We ran r²SCAN molecular dynamics on one impact of a neutral 5 eV H atom on bare (0001) face of Ru (incident along the normal, on a line that passes 0.77 Å from Ru at the top and 1.30 Å from Ru 2.0 Å below the top, slab at 0 K, depths below the host's highest atom, negative above it) (remark: one trajectory, not a mean; leaves out the loss to the electrons, which may be larger) and found that its depth of the projectile (at 0.3 fs) is -2.71 Å, its depth of the projectile (at 2.1 fs) is -2.08 Å, its depth of the projectile (at 3.8 fs) is -1.44 Å, its depth of the projectile (at 6 fs) is -0.75 Å, its depth of the projectile (at 8.1 fs) is -0.60 Å and its depth of the projectile (at 9.8 fs) is -0.61 Å.
When one impact of a neutral 5 eV H atom on Si0.5Ge0.5(100)-(2×1), with one Cl on each dimer atom (incident along the normal, on a line that passes 0.53 Å from Cl 2.0 Å above the top and 1.22 Å from Ge at the top, slab at 0 K, depths below the host's highest atom, negative above it) is calculated with r²SCAN molecular dynamics (remark: one trajectory, not a mean), the depth of the projectile (at 11.4 fs) is -2.91 Å, the depth of the projectile (at 13.5 fs) is -3.03 Å, the depth of the projectile (at 17.7 fs) is -3.32 Å, the depth of the projectile (at 19.8 fs) is -3.50 Å, the depth of the projectile (at 21.9 fs) is -3.70 Å and the depth of the projectile (at 26.1 fs) is -4.11 Å.
We ran r²SCAN molecular dynamics on one impact of a neutral 25 eV Ar atom on initially bare TiN(100), after 2.8 exchanges per nm² of N for 3 Cl (incident along the normal, aimed at a point 0.1 Å from the highest Ti atom, on a line that passes 0.10 Å from Ti at the top and 0.09 Å from N 1.9 Å below the top, slab at 0 K, depths below the host's highest atom, negative above it) (remark: one trajectory, not a mean) and found that its depth of the projectile (at 48.5 fs) is -1.71 Å, its depth of the projectile (at 64.8 fs) is -2.33 Å, its depth of the projectile (at 81.5 fs) is -2.99 Å, its depth of the projectile (at 98.2 fs) is -3.65 Å, its depth of the projectile (at 115.1 fs) is -4.31 Å and its depth of the projectile (at 131.9 fs) is -4.97 Å.
When one impact of a neutral 15 eV Ar atom on initially bare W(110), after adding 14.2 O per nm² (incident along the normal, on a line that passes 1.43 Å from O 1.2 Å above the top and 1.75 Å from O 1.2 Å above the top, slab at 0 K, depths below the host's highest atom, negative above it) is calculated with r²SCAN molecular dynamics (remark: one trajectory, not a mean), the depth of the projectile (at 1.3 fs) is -4.23 Å, the depth of the projectile (at 8.9 fs) is -3.58 Å, the depth of the projectile (at 16.6 fs) is -2.94 Å, the depth of the projectile (at 26.2 fs) is -2.24 Å, the depth of the projectile (at 43.8 fs) is -1.62 Å and the depth of the projectile (at 45.7 fs) is -1.62 Å.
When one impact of a neutral 25 eV Xe atom on initially bare Si(100), with buckled dimers (p(2×2)), after adding 10.2 Cl per nm² (incident along the normal, aimed at a point 0.1 Å from the highest Si atom, on a line that passes 1.85 Å from Cl 1.0 Å above the top and 0.10 Å from Si at the top, slab at 0 K, depths below the host's highest atom, negative above it) is calculated with r²SCAN molecular dynamics (remark: one trajectory, not a mean), the depth of the projectile (at 1.3 fs) is -4.65 Å, the depth of the projectile (at 11.6 fs) is -4.03 Å, the depth of the projectile (at 22.3 fs) is -3.38 Å, the depth of the projectile (at 33.5 fs) is -2.74 Å, the depth of the projectile (at 46 fs) is -2.10 Å and the depth of the projectile (at 51.9 fs) is -1.86 Å.
When one impact of a neutral 15 eV Ar atom on substrate-free graphene (incident along the normal, aimed at a point 0.1 Å from the highest C atom, on a line that passes 0.10 Å from C at the top and 1.36 Å from C at the top, slab at 0 K, depths below the host's highest atom, negative above it) is calculated with r²SCAN molecular dynamics (remark: one trajectory, not a mean), the depth of the projectile (at 1.3 fs) is -3.44 Å, the depth of the projectile (at 8.9 fs) is -2.79 Å, the depth of the projectile (at 16.8 fs) is -2.14 Å, the depth of the projectile (at 28.6 fs) is -1.40 Å, the depth of the projectile (at 70.2 fs) is -1.67 Å and the depth of the projectile (at 98.8 fs) is -2.27 Å.